Calculated properties

Q: What does BLYP give for Li3PbGaTe4 [P-43m] (remark: without LO-TO splitting)?
A: The maximum zone-center phonon frequency (no LO-TO splitting) is 299 cm⁻¹.

Q: What does r2SCAN give for MgTaHg6 [P-6m2]?
A: The density of electronic states g(E) within roughly 0.2 eV on either side of the Fermi level is 0.424 states/eV per atom.

Q: What does PBE give for Zr3Si3N8 [Imm2] (remark: without LO-TO splitting)?
A: The maximum zone-center phonon frequency (no LO-TO splitting) is 898 cm⁻¹.

Q: What does LDA give for ordered ZnSe0.5Te0.5 [P3m1]?
A: The hole conductivity effective mass (directional harmonic mean) is 0.207 m0.

Q: What does PET-OMat-S (machine-learned potential) give for rocksalt YbO (remark: without LO-TO splitting)?
A: The maximum zone-center phonon frequency (no LO-TO splitting) is 371 cm⁻¹.

Task: estimate the PBE result for rutile SnO2 (+1% biaxial strain in the (001) plane).
Answer: out-of-plane strain normal to (001) -0.658 %

Task: estimate the PET-OMAD-S+D3(BJ) (machine-learned potential) result for ordered W0.5Mo0.5S2 [P-6m2] (+2% uniaxial strain along [11-20]) (remark: without LO-TO splitting).
Answer: maximum zone-center phonon frequency (no LO-TO splitting) 462 cm⁻¹

Task: estimate the LDA result for CdHgZnS3 [Imm2] (+2.25% shear strain between [001] and [100]).
Answer: electron band mass 0.08 m0

Q: What does PET-MAD-S 1.6 (machine-learned potential) give for ordered AlP0.375As0.25Sb0.375 [P3m1] (remark: without LO-TO splitting)?
A: The maximum zone-center phonon frequency (no LO-TO splitting) is 445 cm⁻¹.

Q: What does LDA (VWN) give for MgMnF4 [Cmmm] (+3% uniaxial strain along [010])?
A: The net magnetization is 0.83 μB/atom.

Task: estimate the PBEsol result for Hg3Sn [C2/m].
Answer: mean bond length between the Hg site and its 12 nearest neighbours 3.406 Å

Q: What does HSE06@PBE give for Ga2InP3 [P3m1] (-2.25% biaxial strain in the (0001) plane)?
A: The calculated energy gap is 1.82 eV.